Computed values

WC gives CsKNa2Au4 in #47 ((1,1) superlattice) a density of states within about 0.4 eV of the Fermi energy of 0.144 states/eV per atom.
PW91 predicts that CdZnO2 in #123 (remark: doubtful) has a density of states within about 0.4 eV of the Fermi energy of 0.039 states/eV per atom.
GGA-PBEsol predicts that PdNiGeSi in Pm has a density of states within about 0.4 eV of the Fermi energy of 0.279 states/eV per atom.
AM05 gives ZrTiSiGe in #4 ((2,2) superlattice) a density of states within about 0.4 eV of the Fermi energy of 0.392 states/eV per atom.
PW91 predicts that TaMoN2 in #187 has a density of states within about 0.4 eV of the Fermi energy of 0.434 states/eV per atom.
GFN1-xTB (tight binding) gives NbWSSe3 in #25 a density of states within about 0.4 eV of the Fermi energy of 0.556 states/eV per atom.
r²SCAN gives AlGaCO in #156 ((3,3) superlattice) a density of states within about 0.4 eV of the Fermi energy of 0.058 states/eV per atom.
GGA-PBEsol predicts that BaCaZrNbO6 in Cm (1 + 1 superlattice) (remark: doubtful) has a density of states within about 0.4 eV of the Fermi energy of 0.202 states/eV per atom.
PBE+D3(BJ) predicts that alpha-tin monoxide in #129 has a density of states within about 0.4 eV of the Fermi energy of 0.045 states/eV per atom.
r²SCAN predicts that TiWCo4 in #216 has a density of states within about 0.4 eV of the Fermi energy of 1.024 states/eV per atom, a spin polarization near E_F of -12.51 % and a largest local magnetic moment (spin contribution) of 1.542 Bohr magnetons.
DFT-LDA gives HfScV2Al4Sb4 in #21 ((1,1) superlattice) a density of states within about 0.4 eV of the Fermi energy of 0.517 states/eV per atom.
GGA-PBE gives Au2AlPbO4 in P-6m2 (2 + 2 superlattice) a density of states within about 0.4 eV of the Fermi energy of 0.245 states/eV per atom.